crystal & symmetry & method & ΔE$_f$ [eV atom⁻¹] \\
\hline
Cu$_8$MgZn$_2$ & Immm & r²SCAN & 0.01 \\
NbCo2B2 & Cmc21 & r²SCAN & -0.45 \\
Ca$_3$I$_2$N$_2$Yb & P3m1 & r²SCAN & -1.39 \\
Co3Ir & P-6m2 & r²SCAN & 0.06 \\
NiIrZnIn & F-43m & r²SCAN & -0.16 \\
BGaNi$_4$ & Immm & r²SCAN & -0.27 \\
LaO$_{24}$P$_6$Ti$_4$ & P1 & r2SCAN+U & -2.93 \\
C$_{13}$H$_6$Br$_2$ClN$_2$O$_3$Re & P$\bar{1}$ & r2SCAN+rVV10 & -0.23 \\
Bi$_2$CaNbO$_8$ & Cmmm & r²SCAN & -1.93 \\
Cs6AuI2Br3 & C2/m & r2SCAN+rVV10 & -1.62 \\
NpPS & Cm & r²SCAN & -1.62 \\
C$_{18}$H$_{20}$N$_4$O$_6$ & P$\bar{1}$ & r2SCAN+rVV10 & -0.32 \\
O$_{12}$PbY$_6$ & P$\bar{1}$ & r²SCAN & -3.16 \\
BaCaInN & Cmcm & r2SCAN+rVV10 & -0.76 \\
Rh$_4$ScSn$_3$Sr$_2$ & P$\bar{4}$m2 & r²SCAN & -0.75 \\
CuK$_4$O$_{12}$Pu$_3$ & Im$\bar{3}$m & r²SCAN & -2.32 \\